Computed values

formula & symmetry & case & functional & bulk resistivity at room temperature [μΩ cm] & measured \\
\hline
SrCa3Zn2 & P4/mmm & - & r²SCAN & 24.1 & - \\
CdV$_{4}$GaC$_{2}$ & P-6m2 & - & GGA-PBEsol & 33.6 & - \\
PtGe$_{2}$ & Pnnm & keeping the PtSi$_{2}$ lattice & r²SCAN & 24.7 & unstrained PtGe2 (Pnnm): resistivity = 28.2 μΩ cm \\
VW$_{3}$CN$_{3}$ & P-6m2 & - & GGA-PBEsol & 14.4 & - \\
Ba$_{2}$ZrTaO$_{6}$ & P4/mmm & - & r²SCAN & 20.7 & - \\
Ti$_{3}$TaIr$_{2}$ & Cmmm & - & r²SCAN & 24.2 & - \\
W$_{2}$AgRh & Pmm2 & - & r²SCAN & 27.5 & - \\
CaNi$_{2}$Ga & R-3m & - & GGA-PBEsol & 11.6 & - \\
AlB2-type BaGa2 & P6/mmm & - & r²SCAN & 87.5 & - \\
Ta$_{2}$NbCN$_{2}$ & Cm & - & GGA-PBEsol & 21.2 & - \\
Mg$_{4}$IrPtSi$_{2}$ & P-6m2 & keeping the Mg$_{4}$IrPtAl$_{2}$ lattice & r²SCAN & 10.3 & - \\
TaRuIrRh & Pmmm & keeping the TaRuIrCo lattice & r²SCAN & 7.8 & - \\